PBEsol gives tetragonal NbPd2 in I4/mmm an enthalpy of formation of -0.40 eV per atom.
LDA predicts that orthorhombic CaBiN in Pmmn (remark: doubtful: it includes the strain energy of another functional's geometry) has an enthalpy of formation of -0.65 eV per atom.
r²SCAN+rVV10 predicts that stranskiite (CuZn2As2O8) (remark: doubtful: it includes the strain energy of another functional's geometry) has an enthalpy of formation of -1.44 eV per atom.
r2SCAN predicts that tetragonal ScAu2Sb in P4/mmm has an enthalpy of formation of -0.54 eV per atom.
r2SCAN gives ScGaAlN3 in P3m1 an enthalpy of formation of -1.24 eV per atom.
r2SCAN gives orthorhombic B5N3PAs in Imm2 an enthalpy of formation of -0.34 eV per atom.
PBEsol predicts that triclinic In2GaAlSb2P2 in P1 has an enthalpy of formation of -0.20 eV per atom.
r²SCAN+D3(BJ) gives trigonal Hf2S2SeTe in P3m1 an enthalpy of formation of -1.55 eV per atom.
r2SCAN predicts that ZrAuZn4 in P6/mmm has an enthalpy of formation of -0.30 eV per atom.
revTPSS gives hexagonal Li5Pd in P-62m an enthalpy of formation of -0.12 eV per atom.
MACE-MPA-0 (machine-learned potential) gives Nb2Ta2GeSi in P4mm an enthalpy of formation of -0.39 eV per atom.
rVV10 predicts that orthorhombic W6B3C in Amm2 has an enthalpy of formation of 0.01 eV per atom.
PBEsol predicts that rhombohedral TaW4 in R-3m has an enthalpy of formation of -0.08 eV per atom.
r2SCAN gives tetragonal Ag5InSb in P4/mmm an enthalpy of formation of 0.05 eV per atom.
SCAN+rVV10 gives rhombohedral HfCoGe2Si2 in R3m an enthalpy of formation of -0.30 eV per atom.
HSE06 gives NiRh4Al5 in P4/m (remark: doubtful: it includes the strain energy of another functional's geometry) an enthalpy of formation of -1.21 eV per atom.